{"formula": "BaPd2SbAs", "sg": "I4/mmm, No. 139", "xc": "r²SCAN", "magnetic moment [μ_B/atom]": 0.0}
{"formula": "Li2ZrCl6", "sg": "P-31m, No. 162", "xc": "G0W0@r²SCAN", "G0W0 onset of fast impact ionisation for electrons [eV]": 9.14, "theoretical G₀W₀ bandgap Eg entering the impact ionisation rates [eV]": 6.33, "onset energy of fast impact ionization for holes (G0W0) [eV]": 13.4, "G_0W_0 lifetime τe at E − E_CBM = 15 eV [fs]": 1.50}
{"formula": "CdIn2GeN4", "sg": "Pmn21", "case": "(230) surface", "xc": "r²SCAN", "surface energy per unit area [J/m²]": 1.5}
{"formula": "Cu2CdGeSeS3", "sg": "Cm, No. 8", "xc": "r²SCAN", "r2SCAN electron-phonon coupling constant λ at a doping of 0.1 holes per atom": 0.26, "logarithmic average phonon frequency ω_log at 0.1 holes per atom in r2SCAN [meV]": 13.4, "anisotropic Tc at a doping of 0.1 holes per atom (r2SCAN) [K]": 0.0, "r2SCAN-calculated critical temperature for superconductivity at a hole doping level of 0.1 per atom [K]": 0.0}
{"formula": "SmMg2Ga4", "sg": "Immm, No. 71", "xc": "r²SCAN", "intraband plasma energy at the r2SCAN level [eV]": 4.48, "r2SCAN square-wire resistivity ρ (w = 8 nm, T = 300 K) [μΩ·cm]": 30.2, "Ziman resistivity ρe-ph at T = 77 K (r²SCAN) [μΩ·cm]": 4.43, "r2SCAN Drude scattering time τ at 300 K [fs]": 9.8, "relative temperature coefficient of the electron-phonon resistivity, d(ln ρ)/dT, at 300 K [% per K]": 0.355, "resistivity anisotropy ρ_max/ρ_min (r2SCAN)": 4.19}
{"formula": "hexagonal GaTe", "sg": "P63/mmc", "xc": "AMSET without the carriers' screening of phonons (r²SCAN's bands fitted to HSE06's, with spin-orbit coupling)", "relative contribution of polar optical phonons to electron scattering in the pure crystal at 300 K [%]": 93, "n-type power factor anisotropy at 300 K (AMSET, best-axis peak over worst-axis value at the same doping)": 1.1, "peak n-type thermoelectric power factor S²σ at 300 K along the most favorable axis, from AMSET [μW/(cm K²)]": 19.0, "n-type electrical conductivity from AMSET at a carrier density of 10¹⁹ cm⁻³ and T = 300 K [S/cm]": 275, "electron mobility at n = 10¹⁹ cm⁻³ and 300 K (AMSET) [cm²/(V s)]": 172}
{"formula": "SnTe", "sg": "Pnma, No. 62", "xc": "HSE06, on the structure from r²SCAN+rVV10, of the electrons alone, at long wavelengths", "index of refraction calculated with HSE06": 4.393, "Δn (HSE06)": 0.667, "lab value": "SnTe (Fm-3m): refractive index 6.5"}
{"formula": "WAl", "sg": "Pm-3m, No. 221", "xc": "r²SCAN", "mass per unit volume [g/cm^3]": 11.58, "energy relative to competing phases [meV per atom]": 505, "cohesive energy per atom [eV/atom]": 5.42, "total DOS at the Fermi energy [per eV per atom]": 1.12}
{"formula": "Na3Mg2SbO6 (131)", "sg": "C2/m, No. 12", "xc": "r²SCAN+rVV10", "surface energy per unit area [J/m²]": 1.1}
{"formula": "PbCu2O2", "sg": "C2/c, No. 15", "xc": "r²SCAN+U", "mass per unit volume [g/cm^3]": 8.06, "energy relative to competing phases [meV per atom]": 1}
{"formula": "Hf2Al4C5", "sg": "R-3m", "xc": "Ziman's formula (on r²SCAN's electron-phonon coupling, with PBEsol's spin-orbit correction)", "relative temperature coefficient of the electron-phonon resistivity, d(ln ρ)/dT, at 300 K [% per K]": 0.476}
{"formula": "takedaite (Ca3(BO3)2)", "xc": "r²SCANh, of the electrons alone, at long wavelengths", "double refraction": 0.106, "optical index n": 1.709}
{"formula": "Ca2NiWO6", "sg": "P21/c, No. 14", "xc": "Boltzmann equation in r²SCAN+U", "relative contribution of phonon coherences to the lattice thermal conductivity at 300 K (BTE, r2SCAN+U) [%]": 9.39, "r2SCAN+U BTE mode-averaged phonon linewidth normalized by frequency at 300 K [%]": 2.10}
{"formula": "K2MnF6", "sg": "P63mc", "xc": "HSE06 with independent particles, at long wavelengths", "long-wavelength birefringence in the independent-particle approximation with HSE06 bands": 0.002, "zero-frequency refractive index n(0) from HSE06 bands in the IPA": 1.50}
{"formula": "ordered RhSn0.5Si0.5", "sg": "Pmmn, No. 59", "xc": "r²SCAN, from the optical spectrum", "Drude plasma frequency [eV]": 5.49}
{"formula": "Na2ZnSiO4", "sg": "Pc, No. 7", "xc": "HSE06, without spin-orbit coupling", "theoretical photodiode band gap [eV]": 5.06}